C3TaZr2 (space group P4/nmm) was studied in HSE06, where its density of states within about 0.4 eV of the Fermi level equals 0.185 states/eV per atom.